Simulation summary

Compound & Symmetry & System & Method & Result \\
\hline
Bi2O2Se & I4/mmm & -0.8% uniaxial strain along [001] & DFT (PBEsol) & E(ε) − E(0) 0.474 meV/atom; stress along the uniaxial loading direction (positive for tension) -0.866 GPa \\
rock-salt AgCl & Fm-3m, No. 225 & -0.75% axial strain in the [110] direction & MACE-MPA-0+D3(BJ) (machine-learned potential) & E(ε) − E(0) 0.055 meV/atom; stress along the uniaxial loading direction (positive for tension) -0.109 GPa \\
ordered Ge0.75Si0.25 & R3m, No. 160 & (11-20) biaxial strain, ε = +2.4% & r2SCAN meta-GGA & E(ε) − E(0) 14.47 meV/atom; ⟨σ_∥⟩ (tension positive) 4.102 GPa \\
WGeSi & Pm, No. 6 & (001) biaxial strain, ε = +1% & PET-OMAD-S (machine-learned potential) & E(ε) − E(0) 3.948 meV/atom; ⟨σ_∥⟩ (tension positive) 4.440 GPa \\
TiN & - & -1.5% axial strain in the [001] direction & GFN1-xTB (tight binding) & E(ε) − E(0) 1.524 meV/atom; stress along the uniaxial loading direction (positive for tension) -4.149 GPa \\
Ni2Fe2Mn & P4/mmm, No. 123 & -1.5% axial strain in the [001] direction & PET-OMat-S (machine-learned potential) & E(ε) − E(0) 1.092 meV/atom; stress along the uniaxial loading direction (positive for tension) -2.039 GPa \\
InGaAlSb3 & Imm2 & +1.5% shear strain between [010] and [100] & PET-OMat-S (machine-learned potential) & E(ε) − E(0) 0.391 meV/atom; stress in shear 0.249 GPa \\
ordered AlP0.75Sb0.25 & Cm, No. 8 & [010], [001] shear strain component = +3.6% & CHGNet 0.3.0 (machine-learned potential) & E(ε) − E(0) 1.297 meV/atom; stress in shear 0.538 GPa \\
ordered GaAs0.8Sb0.2 & R3m, No. 160 & (10-10) biaxial strain, ε = -2% & MACE-MPA-0 (machine-learned potential) & E(ε) − E(0) 7.019 meV/atom; ⟨σ_∥⟩ (tension positive) -2.331 GPa \\
Ga2TeSe & Fmmm & -0.5% biaxial strain in the (001) plane & PET-OMAD-S (machine-learned potential) & E(ε) − E(0) 0.328 meV/atom; ⟨σ_∥⟩ (tension positive) -0.423 GPa \\
Sb2S3 & C2/m, No. 12 & (001) biaxial strain, ε = +1.5% & vdW-DF-C09 & E(ε) − E(0) 2.514 meV/atom; ⟨σ_∥⟩ (tension positive) 1.087 GPa \\
AgNO3 & R3c, No. 161 & -2% axial strain in the [0001] direction & DFT (PBEsol) & E(ε) − E(0) 0.462 meV/atom; stress along the uniaxial loading direction (positive for tension) -0.389 GPa \\